ScMgIr2 in Fm-3m, (331) face / r2SCAN meta-GGA / surface energy: 2.21 J/m2
ZrSn3O8 in Pmmm, (120) face / r2SCAN meta-GGA / surface energy: 1.42 J/m2
SrHfN2 in P4/nmm / HSE06 with spin-orbit coupling where it matters, at 300 K / density-of-states mass of the holes in HSE06: 1.05 mₑ
Co2HfGe in P63/mmc / r2SCAN meta-GGA / energy of formation: -0.38 eV/atom
Nb12InSi4C6Bi in P-6 / r2SCAN meta-GGA / density: 7.63 g/cm³ / energy above competing phases: 142 meV/atom / cohesive energy: 6.61 eV/atom / states at Fermi level: 0.45 per eV per atom
Cs3TiF7 in P4/mbm / HSE06 hybrid DFT / theoretical band gap: 5.14 eV
Cd15SnGe8Si8P32 in P-4 / r2SCANh / theoretical band gap: 0.52 eV
ZnBeTe2 in I-42d / HSE06 hybrid DFT / theoretical least direct gap: 2.83 eV
Cu3Be4Al5O16 in P-1 / r2SCAN+U (remark: the magnetic order is undecided) / net moment: 0.07 μB/atom
gallium selenide in P-62c / r2SCAN+rVV10 / net moment: 0.00 μB/atom
NaSrSbO4 in P21/c / r2SCAN meta-GGA / density: 5.11 g/cm³ / energy above competing phases: 22 meV/atom / cohesive energy: 4.60 eV/atom
CsLa18O27 in C2/m / r2SCAN meta-GGA / net moment: 0.00 μB/atom